Relaxed structures from a DFT study of Mg substituting for Al at the coincidence interface of RuAl(110) with O-terminated α-quartz SiO2(0001)

They can include metastable forms and reference structures, such as a clean host or a free molecule. Learned potentials proposed many of the starting structures, and made any amorphous part.

A periodic cell (Al65MgO72Ru66Si30), relaxed in r2SCAN with the first 38 atoms held:
234
Lattice="0 8.4365 0 -14.9137 0 0 -0.4803 -0.4658 24.4985" pbc="T T T"
Si -7.204 1.386 21.048
Si -12.244 1.448 21.085
Si -4.684 5.603 21.059
Si -9.737 5.685 21.062
Si -2.287 1.564 21.209
Si -14.626 5.866 21.15
O -5.94 1.934 21.897
O -3.353 5.96 21.913
O -13.342 0.714 22.037
O -10.944 1.733 22.004
O -10.786 4.905 22.041
O -5.75 5.009 22.131
O -13.321 6.007 22.081
O -8.534 6.11 22.073
O -8.107 0.61 22.187
O -1.005 1.626 22.215
O -3.445 1.168 22.319
O -0.766 5.387 22.341
Al -2.356 5.418 23.339
Al -5.171 1.172 23.378
Al -14.395 1.254 23.397
Ru -10.044 3.383 23.498
Ru -6.549 3.363 23.513
Al -11.093 0.989 23.643
Al -8.234 5.227 23.639
Al -11.251 5.661 23.627
Ru -9.485 7.542 23.556
Ru -12.856 7.611 23.581
Ru -3.693 7.573 23.608
Al -8.305 1.555 23.715
Ru -0.801 3.388 23.709
Al -14.129 5.356 23.68
Ru -6.838 7.683 23.672
Al -2.236 1.227 23.808
Ru -3.743 3.349 23.796
Al -5.337 5.646 23.759
Ru -0.823 7.485 23.801
Ru -12.723 3.238 23.884
Ru -6.247 1.722 1.102
Ru -12.25 1.819 1.053
Ru -3.243 5.915 1.109
Ru -9.25 5.963 1.137
Ru -0.346 6.015 1.143
Ru -9.269 1.731 1.181
Ru -0.247 1.705 1.197
Ru -3.342 1.766 1.182
Al -7.777 3.845 1.161
Al -4.847 3.873 1.239
Ru -12.222 5.933 1.179
Ru -6.307 5.97 1.177
Al -10.746 8.054 1.159
Al -4.763 8.059 1.196
Al -1.741 3.824 1.288
Al -13.821 3.9 1.321
Al -10.643 3.881 1.311
Al -13.652 8.065 1.26
Al -7.785 8.073 1.256
Al -1.868 8.11 1.274
Al -13.694 1.737 3.324
Al -7.745 1.731 3.286
Al -1.798 1.738 3.295
Al -10.767 1.752 3.312
Al -4.822 1.752 3.302
Ru -9.233 3.836 3.338
Ru -3.294 3.845 3.299
Ru -12.243 3.854 3.337
Ru -6.298 3.867 3.278
Al -13.735 5.968 3.316
Al -10.731 5.952 3.315
Al -7.803 5.976 3.303
Al -4.755 5.956 3.263
Al -1.805 5.966 3.306
Ru -12.213 8.063 3.313
Ru -9.274 8.08 3.307
Ru -6.27 8.062 3.315
Ru -3.314 8.078 3.307
Ru -0.302 8.071 3.298
Ru -0.309 3.85 3.37
Ru -6.281 1.753 5.423
Ru -3.304 1.753 5.391
Ru -0.3 1.752 5.419
Al -10.797 3.851 5.409
Al -7.725 3.863 5.397
Al -4.786 3.866 5.357
Al -1.833 3.857 5.426
Ru -6.267 5.978 5.382
Ru -3.286 5.978 5.398
Ru -0.324 5.964 5.43
Al -13.771 8.065 5.393
Al -10.709 8.075 5.42
Al -7.801 8.083 5.413
Al -4.777 8.087 5.421
Al -1.793 8.087 5.382
Ru -12.244 1.711 5.474
Ru -9.26 1.769 5.458
Al -13.691 3.859 5.461
Ru -9.266 5.943 5.457
Ru -12.239 5.981 5.465
Al -4.766 6.012 7.449
Al -7.752 1.729 7.532
Al -4.755 1.761 7.539
Al -1.822 1.776 7.455
Ru -9.252 3.854 7.521
Ru -6.272 3.852 7.525
Ru -3.363 3.883 7.498
Ru -0.326 3.864 7.51
Al -13.78 5.936 7.513
Al -7.737 6.015 7.451
Ru -12.295 8.072 7.538
Ru -6.287 8.112 7.499
Ru -3.231 8.094 7.495
Al -10.767 1.738 7.565
Al -13.755 1.784 7.555
Al -10.765 5.964 7.552
Al -1.818 5.982 7.563
Ru -0.292 8.084 7.578
Ru -12.165 3.84 7.706
Ru -9.332 8.081 7.669
Al -4.724 8.236 9.438
Ru -7.822 3.992 9.533
Al -1.876 3.987 9.454
Ru -6.212 5.994 9.539
Al -13.966 3.848 9.62
Ru -9.172 6.088 9.621
Ru -9.239 1.707 9.666
Ru -0.417 1.736 9.671
Ru -6.255 1.833 9.732
Al -4.759 3.846 9.673
Ru -12.354 5.864 9.673
Al -1.813 8.021 9.676
Ru -13.643 8.053 9.675
Ru -11.066 8.102 9.733
Al -7.541 8.138 9.692
Ru -12.304 1.807 9.827
Ru -3.148 1.803 9.755
Ru -10.387 3.906 9.809
Ru -3.427 6.041 9.771
Ru -0.316 5.977 9.79
Ru -12.248 3.593 11.441
Ru -9.387 7.879 11.388
Al -7.71 2.54 11.592
Al -10.866 5.888 11.632
Al -4.925 6.733 11.623
Al -4.699 1.583 11.709
Al -1.475 2.598 11.732
Al -1.983 5.668 11.726
Al -14.087 1.085 11.772
Al -10.521 1.805 11.949
Mg -7.622 5.742 11.883
Al -13.638 6.265 11.931
O -4.721 -0.03 12.64
O -2.257 3.986 12.662
O -7.386 4.015 12.757
O -13.561 4.608 12.839
O -14.486 7.996 12.8
O -10.528 0.343 13.018
O -14.924 2.346 12.977
O -9.057 2.342 12.956
O -12.001 6.6 12.966
O -6.233 6.589 12.978
O -4.515 2.643 13.087
O -1.829 6.641 13.151
Si -3.456 3.605 13.767
Si -0.831 7.659 13.843
Si -5.712 7.863 13.842
Si -14.06 3.459 13.868
Si -8.409 3.499 13.902
Si -11.287 7.705 13.939
O -4.164 4.937 14.344
O -6.82 0.487 14.354
O -1.68 0.515 14.355
O -9.5 4.561 14.434
O -12.9 2.67 14.718
O -12.381 0.08 14.805
O -14.967 4.288 14.921
O -2.701 2.869 14.992
O -10.23 6.995 14.954
O -7.582 2.909 15.147
O -15.046 6.977 15.134
O -4.91 7.324 15.136
Si -12.324 1.459 15.648
Si -7.092 1.456 15.648
Si -2.091 1.505 15.573
Si -9.636 5.66 15.635
Si -4.452 5.854 15.646
Si -14.65 5.59 15.831
O -10.794 1.726 16.132
O -13.078 5.66 16.193
O -8.157 5.88 16.245
O -0.757 1.866 16.395
O -5.718 1.64 16.455
O -3.074 6.025 16.459
O -8.288 0.881 16.565
O -3.171 0.868 16.596
O -5.619 5.229 16.587
O -10.615 5.136 16.811
O -13.22 1.225 16.968
O -0.579 5.42 17.187
Si -9.702 1.275 17.262
Si -7.046 5.421 17.342
Si -4.532 1.127 17.423
Si -12.086 5.395 17.439
Si -14.701 1.384 17.577
Si -2.113 5.534 17.649
O -10.156 -0.067 18.038
O -4.95 -0.263 18.111
O -7.467 4.05 18.092
O -2.574 4.078 18.142
O -15.25 -0.006 18.187
O -12.592 4.094 18.25
O -9.546 2.501 18.304
O -12.085 6.66 18.444
O -6.969 6.58 18.463
O -4.335 2.224 18.597
O -14.662 2.498 18.743
O -2.165 6.608 18.855
Si -8.568 3.479 19.148
Si -6.009 7.636 19.206
Si -11.124 7.743 19.171
Si -3.534 3.445 19.262
Si -13.626 3.563 19.375
Si -1.21 7.792 19.382
O -6.882 0.406 19.807
O -11.993 0.507 19.797
O -4.528 4.571 19.823
O -9.355 4.718 19.815
O -14.501 4.77 19.989
O -2.163 0.464 20.055
O -7.918 2.659 20.364
O -10.311 7.031 20.365
O -5.215 6.983 20.429
O -2.622 2.967 20.515
O -15.117 7.251 20.516
O -12.809 2.87 20.568

A periodic cell (Al65MgO72Ru66Si30), relaxed in r2SCAN with the first 38 atoms held:
234
Lattice="0 8.4365 0 -14.9137 0 0 -0.4803 -0.4658 24.4985" pbc="T T T"
Si -7.204 1.386 21.048
Si -12.244 1.448 21.085
Si -4.684 5.603 21.059
Si -9.737 5.685 21.062
Si -2.287 1.564 21.209
Si -14.626 5.866 21.15
O -5.94 1.934 21.897
O -3.353 5.96 21.913
O -13.342 0.714 22.037
O -10.944 1.733 22.004
O -10.786 4.905 22.041
O -5.75 5.009 22.131
O -13.321 6.007 22.081
O -8.534 6.11 22.073
O -8.107 0.61 22.187
O -1.005 1.626 22.215
O -3.445 1.168 22.319
O -0.766 5.387 22.341
Al -2.356 5.418 23.339
Al -5.171 1.172 23.378
Al -14.395 1.254 23.397
Ru -10.044 3.383 23.498
Ru -6.549 3.363 23.513
Al -11.093 0.989 23.643
Al -8.234 5.227 23.639
Al -11.251 5.661 23.627
Ru -9.485 7.542 23.556
Ru -12.856 7.611 23.581
Ru -3.693 7.573 23.608
Al -8.305 1.555 23.715
Ru -0.801 3.388 23.709
Al -14.129 5.356 23.68
Ru -6.838 7.683 23.672
Al -2.236 1.227 23.808
Ru -3.743 3.349 23.796
Al -5.337 5.646 23.759
Ru -0.823 7.485 23.801
Ru -12.723 3.238 23.884
Ru -6.241 1.721 1.103
Ru -12.246 1.82 1.053
Ru -3.24 5.915 1.112
Ru -9.244 5.962 1.139
Ru -0.343 6.014 1.146
Ru -9.263 1.73 1.181
Ru -0.244 1.704 1.197
Ru -3.336 1.764 1.186
Al -7.768 3.845 1.162
Al -4.843 3.872 1.244
Ru -12.217 5.931 1.18
Ru -6.302 5.969 1.179
Al -10.741 8.053 1.162
Al -4.76 8.058 1.198
Al -1.739 3.824 1.293
Al -13.817 3.9 1.323
Al -10.636 3.879 1.313
Al -13.648 8.065 1.26
Al -7.776 8.072 1.258
Al -1.862 8.11 1.277
Al -13.692 1.736 3.321
Al -10.755 1.746 3.306
Al -7.733 1.724 3.285
Al -1.788 1.735 3.298
Al -4.811 1.75 3.308
Ru -12.228 3.85 3.339
Ru -9.217 3.832 3.343
Ru -3.29 3.842 3.309
Ru -6.292 3.862 3.289
Al -10.721 5.948 3.316
Al -13.726 5.963 3.319
Al -7.788 5.972 3.305
Al -4.75 5.951 3.27
Al -1.798 5.962 3.308
Ru -12.209 8.06 3.316
Ru -9.262 8.073 3.307
Ru -6.255 8.058 3.325
Ru -3.307 8.073 3.312
Ru -0.29 8.067 3.304
Ru -0.301 3.847 3.374
Ru -6.266 1.741 5.426
Ru -3.287 1.746 5.397
Ru -0.288 1.744 5.429
Ru -9.242 1.758 5.448
Al -10.766 3.843 5.423
Al -7.713 3.853 5.428
Al -4.789 3.858 5.379
Al -1.821 3.85 5.429
Ru -6.256 5.97 5.394
Ru -3.272 5.971 5.404
Ru -0.315 5.961 5.435
Al -13.767 8.058 5.416
Al -10.696 8.065 5.413
Al -7.785 8.072 5.417
Al -4.751 8.078 5.444
Al -1.779 8.082 5.382
Ru -12.234 1.705 5.454
Al -13.673 3.854 5.453
Ru -9.246 5.934 5.457
Ru -12.222 5.974 5.465
Al -10.771 1.73 7.519
Al -7.739 1.717 7.53
Al -4.74 1.748 7.528
Al -13.711 1.77 7.542
Al -1.807 1.778 7.492
Ru -3.353 3.876 7.494
Ru -0.294 3.859 7.491
Al -13.754 5.93 7.513
Al -10.73 5.941 7.544
Al -7.726 5.992 7.479
Al -4.754 5.999 7.458
Ru -12.264 8.05 7.541
Ru -6.273 8.089 7.51
Ru -3.176 8.082 7.511
Ru -9.205 3.836 7.584
Ru -6.284 3.845 7.583
Al -1.797 5.968 7.59
Ru -9.328 8.071 7.65
Ru -0.292 8.08 7.623
Ru -12.138 3.834 7.694
Al -1.837 3.963 9.434
Al -4.692 8.201 9.424
Ru -9.3 1.661 9.607
Ru -0.331 1.769 9.639
Al -13.895 3.833 9.597
Ru -9.163 6.028 9.607
Ru -6.218 5.961 9.592
Ru -6.226 1.787 9.711
Al -4.763 3.838 9.69
Ru -7.824 3.892 9.689
Ru -12.301 5.852 9.671
Ru -13.626 8.032 9.664
Ru -11.02 8.054 9.736
Al -7.559 8.096 9.667
Ru -12.265 1.772 9.847
Ru -3.185 1.85 9.752
Ru -10.386 3.874 9.838
Ru -0.255 5.926 9.788
Ru -3.422 5.978 9.763
Mg -1.8 8.059 10.051
Al -7.807 1.866 11.519
Ru -12.211 3.588 11.466
Ru -9.288 7.888 11.464
Al -10.805 5.916 11.634
Al -4.879 6.735 11.606
Al -4.658 1.572 11.715
Al -1.528 2.539 11.688
Al -1.974 5.602 11.726
Al -14.086 1.1 11.766
Al -7.599 5.945 11.751
Al -13.596 6.256 11.931
Al -10.492 1.824 11.977
O -4.658 -0.034 12.658
O -2.272 3.958 12.652
O -7.632 4.566 12.81
O -14.473 8.011 12.798
O -14.939 2.354 12.949
O -8.916 2.39 12.898
O -13.539 4.612 12.852
O -11.976 6.634 12.937
O -6.293 6.695 12.877
O -10.459 0.38 13.074
O -4.564 2.659 13.082
O -1.806 6.648 13.105
Si -8.405 3.644 13.823
Si -3.481 3.6 13.754
Si -0.821 7.66 13.83
Si -5.724 7.904 13.812
Si -14.083 3.457 13.855
Si -11.254 7.711 13.94
O -6.813 0.549 14.303
O -4.173 4.949 14.319
O -1.682 0.507 14.351
O -9.648 4.399 14.548
O -12.939 2.649 14.702
O -12.362 0.069 14.804
O -14.988 4.288 14.908
O -10.228 6.941 14.937
O -2.732 2.858 14.978
O -7.438 3.021 14.97
O -15.047 6.97 15.12
O -4.98 7.302 15.107
Si -12.351 1.452 15.64
Si -2.115 1.497 15.563
Si -7.081 1.569 15.565
Si -9.675 5.598 15.647
Si -4.481 5.85 15.631
Si -14.663 5.583 15.826
O -10.841 1.753 16.148
O -13.097 5.649 16.207
O -8.176 5.829 16.213
O -5.727 1.681 16.424
O -0.797 1.875 16.403
O -3.103 6.041 16.442
O -8.312 1.034 16.468
O -3.203 0.852 16.571
O -5.628 5.214 16.583
O -13.26 1.206 16.948
O -10.629 5.167 16.877
Si -9.714 1.316 17.24
O -0.609 5.423 17.173
Si -7.065 5.406 17.322
Si -4.562 1.136 17.399
Si -12.109 5.417 17.465
Si -14.73 1.382 17.572
Si -2.143 5.54 17.634
O -10.124 -0.05 18.015
O -4.996 -0.254 18.078
O -7.472 4.036 18.084
O -2.605 4.083 18.121
O -0.366 -0.007 18.182
O -9.568 2.513 18.315
O -12.607 4.116 18.279
O -6.994 6.574 18.438
O -12.105 6.704 18.443
O -4.343 2.215 18.587
O -14.67 2.494 18.74
O -2.187 6.605 18.849
Si -8.571 3.478 19.148
Si -6.031 7.627 19.187
Si -11.101 7.763 19.153
Si -3.543 3.437 19.253
Si -13.642 3.558 19.385
Si -1.227 7.784 19.381
O -6.892 0.393 19.813
O -11.964 0.529 19.79
O -4.533 4.554 19.836
O -9.347 4.717 19.822
O -14.524 4.76 19.998
O -2.175 0.449 20.068
O -10.301 7.029 20.346
O -7.916 2.656 20.361
O -5.217 6.97 20.399
O -2.615 2.958 20.496
O -15.122 7.245 20.506
O -12.828 2.866 20.581

A periodic cell (Al65MgO72Ru66Si30), relaxed in r2SCAN with the first 38 atoms held:
234
Lattice="0 8.4365 0 -14.9137 0 0 -0.4803 -0.4658 24.4985" pbc="T T T"
Si -7.204 1.386 21.048
Si -12.244 1.448 21.085
Si -4.684 5.603 21.059
Si -9.737 5.685 21.062
Si -2.287 1.564 21.209
Si -14.626 5.866 21.15
O -5.94 1.934 21.897
O -3.353 5.96 21.913
O -13.342 0.714 22.037
O -10.944 1.733 22.004
O -10.786 4.905 22.041
O -5.75 5.009 22.131
O -13.321 6.007 22.081
O -8.534 6.11 22.073
O -8.107 0.61 22.187
O -1.005 1.626 22.215
O -3.445 1.168 22.319
O -0.766 5.387 22.341
Al -2.356 5.418 23.339
Al -5.171 1.172 23.378
Al -14.395 1.254 23.397
Ru -10.044 3.383 23.498
Ru -6.549 3.363 23.513
Al -11.093 0.989 23.643
Al -8.234 5.227 23.639
Al -11.251 5.661 23.627
Ru -9.485 7.542 23.556
Ru -12.856 7.611 23.581
Ru -3.693 7.573 23.608
Al -8.305 1.555 23.715
Ru -0.801 3.388 23.709
Al -14.129 5.356 23.68
Ru -6.838 7.683 23.672
Al -2.236 1.227 23.808
Ru -3.743 3.349 23.796
Al -5.337 5.646 23.759
Ru -0.823 7.485 23.801
Ru -12.723 3.238 23.884
Ru -6.234 1.712 1.104
Ru -12.236 1.813 1.056
Ru -3.233 5.906 1.108
Ru -9.237 5.954 1.141
Ru -0.33 6.007 1.146
Ru -9.253 1.722 1.185
Ru -0.234 1.697 1.196
Ru -3.328 1.756 1.187
Al -7.758 3.838 1.167
Al -4.834 3.862 1.246
Ru -12.206 5.924 1.181
Ru -6.294 5.96 1.181
Al -10.729 8.047 1.163
Al -4.749 8.051 1.202
Al -1.73 3.815 1.294
Al -13.803 3.891 1.324
Al -10.625 3.869 1.317
Al -13.636 8.057 1.264
Al -7.77 8.062 1.26
Al -1.851 8.101 1.277
Al -13.665 1.719 3.323
Al -10.733 1.731 3.317
Al -7.716 1.709 3.295
Al -4.794 1.731 3.312
Al -1.77 1.717 3.301
Ru -12.204 3.835 3.346
Ru -6.273 3.845 3.295
Ru -3.272 3.824 3.311
Al -13.7 5.947 3.321
Al -10.694 5.933 3.328
Al -4.732 5.936 3.265
Al -1.772 5.945 3.301
Al -7.778 5.957 3.307
Ru -12.182 8.043 3.319
Ru -6.241 8.043 3.324
Ru -9.241 8.06 3.318
Ru -3.285 8.056 3.313
Ru -0.27 8.052 3.306
Ru -9.198 3.816 3.351
Ru -0.279 3.827 3.373
Ru -6.238 1.72 5.439
Ru -3.262 1.722 5.404
Ru -0.256 1.716 5.427
Al -10.732 3.822 5.438
Al -7.682 3.829 5.44
Al -4.763 3.831 5.391
Al -1.786 3.82 5.43
Ru -6.238 5.947 5.383
Ru -3.239 5.941 5.389
Ru -0.279 5.932 5.426
Al -13.717 8.032 5.405
Al -10.661 8.043 5.431
Al -7.752 8.052 5.438
Al -4.733 8.054 5.426
Al -1.755 8.055 5.397
Ru -12.201 1.687 5.469
Ru -9.213 1.738 5.465
Al -13.643 3.83 5.46
Ru -12.18 5.947 5.474
Ru -9.205 5.911 5.486
Al -4.721 5.954 7.404
Al -10.727 1.698 7.543
Al -7.693 1.687 7.534
Al -1.778 1.723 7.477
Ru -3.299 3.829 7.501
Ru -0.261 3.82 7.504
Al -13.715 5.892 7.505
Al -7.65 5.972 7.525
Ru -12.231 8.02 7.55
Ru -3.19 8.047 7.512
Ru -6.207 8.058 7.524
Al -13.683 1.74 7.562
Al -4.702 1.717 7.551
Ru -9.157 3.822 7.605
Ru -6.24 3.827 7.601
Al -10.679 5.921 7.579
Al -1.762 5.938 7.554
Ru -0.225 8.037 7.581
Ru -12.097 3.804 7.71
Ru -9.273 8.036 7.678
Al -1.803 3.914 9.432
Al -4.663 8.166 9.53
Ru -9.226 1.667 9.611
Al -13.884 3.796 9.614
Ru -6.004 5.914 9.632
Al -1.746 7.963 9.647
Ru -0.345 1.692 9.656
Ru -6.194 1.76 9.715
Al -4.673 3.744 9.703
Ru -7.775 3.898 9.698
Ru -12.271 5.85 9.653
Ru -9.062 6.041 9.699
Ru -3.386 5.963 9.701
Ru -13.556 8.045 9.683
Al -7.473 8.058 9.659
Ru -3.103 1.724 9.832
Ru -0.221 5.93 9.76
Ru -10.977 8.066 9.778
Ru -12.229 1.782 9.875
Ru -10.337 3.886 9.856
Al -7.764 1.95 11.536
Ru -12.172 3.63 11.468
Ru -9.214 7.951 11.467
Al -1.733 5.576 11.625
Al -10.796 5.99 11.622
Al -1.506 2.543 11.725
Al -7.379 5.904 11.736
Al -14.069 1.122 11.769
Al -4.735 1.621 11.76
Al -13.575 6.221 11.871
Al -10.437 1.876 11.974
Mg -3.891 7.065 12.104
O -2.198 4.037 12.653
O -4.874 0.128 12.842
O -14.584 8.088 12.776
O -8.878 2.541 12.883
O -13.491 4.645 12.876
O -7.354 4.586 12.887
O -11.975 6.721 12.905
O -2.035 6.828 12.92
O -7.136 7.206 12.92
O -14.915 2.391 12.95
O -4.558 2.825 13.009
O -10.423 0.47 13.097
Si -3.471 3.727 13.708
Si -0.962 7.756 13.732
Si -8.354 3.787 13.817
Si -6.104 8.051 13.795
Si -14.081 3.502 13.861
Si -11.283 7.816 13.915
O -4.16 5.111 14.226
O -1.812 0.599 14.283
O -6.911 0.859 14.402
O -9.633 4.645 14.353
O -12.439 0.172 14.718
O -12.952 2.741 14.756
O -15.043 4.316 14.872
O -2.789 2.972 14.967
O -0.361 6.958 14.993
O -10.31 7.079 14.982
O -5.355 7.247 15.003
O -7.615 3.215 15.145
Si -2.224 1.574 15.529
Si -12.412 1.494 15.648
Si -9.759 5.693 15.594
Si -4.672 5.899 15.57
Si -7.179 1.77 15.704
Si -14.81 5.638 15.777
O -10.914 1.76 16.197
O -13.268 5.793 16.222
O -8.312 5.892 16.283
O -0.905 1.879 16.396
O -3.345 0.911 16.483
O -5.766 5.152 16.501
O -3.334 6.146 16.452
O -8.365 1.132 16.593
O -5.82 1.869 16.557
O -10.789 5.133 16.71
O -13.36 1.192 16.914
O -0.805 5.479 17.082
Si -9.8 1.336 17.306
Si -7.163 5.384 17.31
Si -4.642 1.182 17.414
Si -12.218 5.43 17.401
Si -14.822 1.379 17.555
Si -2.323 5.597 17.588
O -5.091 -0.241 18.013
O -10.174 -0.066 18.025
O -7.571 4 18.047
O -0.451 -0.019 18.15
O -2.735 4.116 18.065
O -12.722 4.106 18.179
O -9.703 2.512 18.412
O -7 6.514 18.459
O -12.114 6.656 18.451
O -4.318 2.153 18.665
O -14.735 2.478 18.736
O -2.286 6.619 18.841
Si -8.626 3.46 19.161
Si -6.055 7.607 19.172
Si -11.134 7.733 19.165
Si -3.553 3.428 19.265
Si -13.68 3.54 19.353
Si -1.281 7.764 19.37
O -6.906 0.367 19.828
O -11.997 0.493 19.805
O -9.356 4.725 19.825
O -4.554 4.517 19.87
O -14.526 4.746 20.007
O -2.195 0.435 20.086
O -7.917 2.649 20.35
O -10.313 7.026 20.357
O -5.189 6.963 20.359
O -12.815 2.851 20.517
O -2.571 2.964 20.475
O -15.146 7.218 20.466

A periodic cell (Al65MgO72Ru66Si30), relaxed in r2SCAN with the first 38 atoms held:
234
Lattice="0 8.4365 0 -14.9137 0 0 -0.4803 -0.4658 24.4985" pbc="T T T"
Si -7.204 1.386 21.048
Si -12.244 1.448 21.085
Si -4.684 5.603 21.059
Si -9.737 5.685 21.062
Si -2.287 1.564 21.209
Si -14.626 5.866 21.15
O -5.94 1.934 21.897
O -3.353 5.96 21.913
O -13.342 0.714 22.037
O -10.944 1.733 22.004
O -10.786 4.905 22.041
O -5.75 5.009 22.131
O -13.321 6.007 22.081
O -8.534 6.11 22.073
O -8.107 0.61 22.187
O -1.005 1.626 22.215
O -3.445 1.168 22.319
O -0.766 5.387 22.341
Al -2.356 5.418 23.339
Al -5.171 1.172 23.378
Al -14.395 1.254 23.397
Ru -10.044 3.383 23.498
Ru -6.549 3.363 23.513
Al -11.093 0.989 23.643
Al -8.234 5.227 23.639
Al -11.251 5.661 23.627
Ru -9.485 7.542 23.556
Ru -12.856 7.611 23.581
Ru -3.693 7.573 23.608
Al -8.305 1.555 23.715
Ru -0.801 3.388 23.709
Al -14.129 5.356 23.68
Ru -6.838 7.683 23.672
Al -2.236 1.227 23.808
Ru -3.743 3.349 23.796
Al -5.337 5.646 23.759
Ru -0.823 7.485 23.801
Ru -12.723 3.238 23.884
Ru -6.243 1.711 1.105
Ru -12.246 1.812 1.054
Ru -3.242 5.905 1.111
Ru -9.246 5.954 1.14
Ru -0.342 6.005 1.145
Ru -9.261 1.723 1.184
Ru -0.245 1.696 1.197
Ru -3.338 1.754 1.187
Al -7.767 3.839 1.166
Al -4.844 3.86 1.246
Ru -12.216 5.923 1.181
Ru -6.301 5.959 1.18
Al -10.739 8.047 1.163
Al -4.759 8.05 1.201
Al -1.741 3.814 1.295
Al -13.814 3.89 1.324
Al -10.637 3.87 1.316
Al -13.651 8.056 1.263
Al -7.779 8.061 1.259
Al -1.863 8.099 1.278
Al -13.688 1.717 3.32
Al -10.755 1.73 3.313
Al -7.733 1.707 3.293
Al -4.815 1.73 3.311
Al -1.79 1.716 3.301
Ru -12.227 3.834 3.346
Ru -9.219 3.815 3.348
Ru -6.291 3.842 3.295
Ru -3.293 3.822 3.312
Al -13.726 5.946 3.321
Al -10.717 5.932 3.323
Al -4.753 5.933 3.269
Al -1.796 5.942 3.309
Al -7.792 5.955 3.305
Ru -12.205 8.042 3.314
Ru -6.257 8.04 3.325
Ru -0.298 8.048 3.308
Ru -9.258 8.058 3.315
Ru -3.308 8.053 3.318
Ru -0.299 3.826 3.373
Ru -6.266 1.716 5.444
Ru -3.295 1.715 5.403
Ru -0.284 1.711 5.425
Al -10.762 3.818 5.435
Al -7.717 3.825 5.433
Al -4.79 3.825 5.392
Al -1.813 3.817 5.424
Ru -6.265 5.94 5.389
Ru -3.275 5.938 5.399
Ru -0.314 5.931 5.436
Al -13.756 8.028 5.397
Al -10.695 8.043 5.415
Al -7.768 8.047 5.439
Al -4.767 8.048 5.445
Al -1.795 8.05 5.412
Ru -12.237 1.684 5.464
Ru -9.24 1.734 5.455
Al -13.678 3.828 5.463
Ru -12.217 5.946 5.469
Ru -9.239 5.913 5.472
Al -4.764 5.94 7.425
Al -10.772 1.706 7.524
Al -7.728 1.679 7.535
Al -1.809 1.713 7.456
Ru -3.325 3.821 7.491
Ru -0.303 3.814 7.509
Al -13.754 5.886 7.51
Al -7.704 5.97 7.508
Ru -12.272 8.019 7.534
Ru -3.241 8.04 7.547
Al -13.722 1.739 7.569
Al -4.735 1.701 7.556
Ru -9.193 3.818 7.604
Ru -6.291 3.816 7.588
Al -10.729 5.912 7.559
Al -1.81 5.937 7.564
Ru -9.322 8.046 7.644
Ru -6.24 8.047 7.559
Ru -0.27 8.038 7.589
Ru -12.146 3.803 7.706
Al -1.845 3.942 9.447
Ru -9.295 1.661 9.592
Al -4.719 3.721 9.618
Al -13.928 3.794 9.616
Ru -6.106 5.871 9.635
Ru -9.158 6.024 9.623
Ru -6.221 1.74 9.718
Ru -0.4 1.682 9.669
Ru -7.814 3.887 9.708
Ru -12.317 5.841 9.673
Ru -3.472 5.926 9.702
Al -1.81 7.942 9.679
Ru -13.602 8.032 9.668
Al -7.559 8.045 9.663
Ru -11.018 8.052 9.71
Al -4.697 8.135 9.653
Ru -3.105 1.74 9.789
Ru -0.276 5.936 9.761
Ru -12.267 1.781 9.877
Ru -10.379 3.871 9.855
Al -7.804 1.788 11.509
Ru -12.214 3.654 11.473
Ru -9.318 7.992 11.48
Al -1.908 5.704 11.646
Al -10.797 5.977 11.626
Al -4.696 1.708 11.735
Al -1.424 2.604 11.724
Al -14.044 1.106 11.761
Al -7.67 6.196 11.783
Al -13.593 6.316 11.926
Al -10.474 1.927 11.976
Mg -5.397 5.074 12.388
O -2.144 4.04 12.681
O -8.859 2.54 12.829
O -4.616 3.203 12.779
O -7.395 4.679 12.814
O -6.313 6.875 12.843
O -14.461 8.017 12.782
O -13.537 4.691 12.877
O -11.953 6.711 12.926
O -4.663 0.53 13.022
O -14.881 2.387 12.951
O -10.438 0.493 13.099
O -1.832 6.696 13.067
Si -3.402 3.73 13.704
Si -8.296 3.748 13.768
Si -0.831 7.683 13.797
Si -5.724 8.057 13.774
Si -14.062 3.516 13.861
Si -11.241 7.795 13.929
O -1.651 0.549 14.328
O -4.164 5.078 14.26
O -6.957 0.536 14.357
O -9.542 4.556 14.422
O -12.914 2.73 14.715
O -12.377 0.138 14.771
O -2.876 2.807 14.889
O -7.397 3.079 14.938
O -15.011 4.302 14.913
O -10.234 7.033 14.953
O -15.08 6.984 15.095
O -5.025 7.368 15.088
Si -2.172 1.495 15.53
Si -12.382 1.5 15.64
Si -7.124 1.604 15.564
Si -9.663 5.671 15.606
Si -4.507 5.956 15.626
Si -14.687 5.61 15.818
O -10.894 1.792 16.199
O -13.123 5.684 16.197
O -8.188 5.883 16.231
O -5.76 1.708 16.419
O -0.901 1.943 16.41
O -3.118 6.066 16.427
O -3.251 0.842 16.531
O -8.354 1.153 16.505
O -5.642 5.242 16.542
O -10.65 5.145 16.775
O -13.35 1.229 16.896
O -0.634 5.451 17.165
Si -9.755 1.363 17.277
Si -7.072 5.417 17.314
Si -4.597 1.142 17.378
Si -12.106 5.415 17.424
Si -14.803 1.422 17.549
Si -2.167 5.558 17.628
O -10.122 -0.026 18.03
O -7.492 4.034 18.049
O -5.02 -0.25 18.062
O -2.634 4.098 18.1
O -0.423 0.025 18.159
O -12.613 4.118 18.244
O -9.625 2.546 18.368
O -12.066 6.69 18.417
O -6.983 6.553 18.458
O -4.345 2.212 18.569
O -14.694 2.52 18.724
O -2.212 6.613 18.848
Si -8.57 3.489 19.148
Si -3.551 3.435 19.242
Si -6.031 7.625 19.191
Si -11.098 7.761 19.155
Si -13.639 3.563 19.365
Si -1.241 7.787 19.375
O -6.897 0.385 19.819
O -11.977 0.513 19.794
O -4.539 4.547 19.839
O -9.326 4.737 19.82
O -14.509 4.763 19.996
O -2.187 0.438 20.082
O -7.896 2.662 20.347
O -10.304 7.031 20.353
O -5.2 6.974 20.395
O -2.611 2.951 20.476
O -15.118 7.237 20.479
O -12.822 2.859 20.551
